Computed values

At the HSE06 level, the (110) surface plane of Ir3Rh5 (P4/mmm) (film 5.7 angstroms in thickness) (remark: doubtful: it includes the strain energy of another functional's geometry) shows a surface energy of 2.93 J/m². At the PBEsol level, the (11-20) surface plane of In3GaTe4 (R-3m) (film 10.7 angstroms in thickness) shows a surface energy of 0.39 J/m². At the OFR2 level, the (001) surface plane of NbRh (P2/m) (film 18.0 angstroms in thickness) (remark: doubtful: it includes the strain energy of another functional's geometry) shows a surface energy of 2.28 J/m². At the TM level, the (101) surface plane of RhNi2Al3 (P4/mmm) (film 13.8 angstroms in thickness) (remark: doubtful: it includes the strain energy of another functional's geometry) shows a surface energy of 2.71 J/m². At the HSE06 level, the (100) surface plane of TiW2NbO8 (Cmmm) (film 10.1 angstroms in thickness) (remark: doubtful: it includes the strain energy of another functional's geometry) shows a surface energy of 1.06 J/m². According to HISS, the (100) surface of Pt2Ni2Cu5Al (C2) (4.2 Å film) (remark: doubtful: it includes the strain energy of another functional's geometry) has a surface energy of 1.58 J/m². According to EAM (force field), the (110) surface of Mg2AuAg (Fm-3m) (9.2 Å film) has a surface energy of 0.50 J/m². At the HSE06 level, the (001) surface of CaNiGa4 (Pmma) (6.8 Å film) (remark: doubtful: it includes the strain energy of another functional's geometry) shows a surface energy of 0.76 J/m². According to OFR2, the (11-20) surface plane of BaNiO3 (P63mc) (film 11.2 angstroms in thickness) (remark: doubtful: it includes the strain energy of another functional's geometry) has a surface energy of 0.98 J/m². According to LDA, the (110) surface plane of La2InGe (Amm2) (film 9.4 angstroms in thickness) (remark: doubtful: it includes the strain energy of another functional's geometry) has a surface energy of 0.95 J/m². At the r²SCAN level, the (11-20) surface of MgTi3O6 (R-3) (5.2 Å film) shows a surface energy of 1.38 J/m². At the PBEsol level, the (001) surface plane of monoclinic AlNbO4 (film 6.2 angstroms in thickness) shows a surface energy of 0.82 J/m².